Simulation summary

| Formula | Symmetry | Theory | Result |
|---|---|---|---|
| Fe$_2$AuAl | I4/mmm | r²SCAN | average Bader charge of Fe 0.17 e; average Bader charge of Au -1.94 e; average Bader charge of Al 1.61 e |
| NaCdSe | P$\bar{1}$ | r2SCAN+rVV10 | average Bader charge of Na 0.84 e; average Bader charge of Cd 0.33 e; average Bader charge of Se -1.17 e |
| Ba$_2$LaAg$_5$S$_6$ | C2/m | r²SCAN | average Bader charge of Ag 0.33 e; average Bader charge of Ba 1.49 e; average Bader charge of La 1.89 e; average Bader charge of S -1.09 e |
| TaPd$_5$Al$_2$ | I4/mmm | r²SCAN | average Bader charge of Ta 1.54 e; average Bader charge of Pd -1.02 e; average Bader charge of Al 1.77 e |
| BaSrMgPd | R3m | r2SCAN+rVV10 | average Bader charge of Ba 0.86 e; average Bader charge of Sr 0.81 e; average Bader charge of Mg 0.94 e; average Bader charge of Pd -2.61 e |
| PrBi$_2$O$_4$Br | P4/mmm | r²SCAN | average Bader charge of Pr 2.26 e; average Bader charge of Bi 1.87 e; average Bader charge of O -1.32 e; average Bader charge of Br -0.72 e |
| Mg2IrZn6 | P42/mnm | r²SCAN | average Bader charge of Mg 1.60 e; average Bader charge of Ir -1.66 e; average Bader charge of Zn -0.26 e |
| LaPd2Au | Pmma | r²SCAN | average Bader charge of La 1.63 e; average Bader charge of Pd -0.41 e; average Bader charge of Au -0.80 e |
| Sc$_3$CoC$_4$ | Immm | r²SCAN | average Bader charge of Sc 1.67 e; average Bader charge of Co 0.12 e; average Bader charge of C -1.28 e |
| TlBa$_2$AcO$_5$ | Cmc2$_1$ | r²SCAN | average Bader charge of Tl 1.39 e; average Bader charge of Ba 1.54 e; average Bader charge of Ac 2.19 e; average Bader charge of O -1.33 e |
| CaAg$_2$P$_4$O$_{12}$ | P4/nbm | r²SCAN | average Bader charge of Ag 0.76 e; average Bader charge of Ca 1.72 e; average Bader charge of P 3.86 e; average Bader charge of O -1.56 e |
| KHg | P$\bar{1}$ | r²SCAN | average Bader charge of K 0.71 e; average Bader charge of Hg -0.71 e |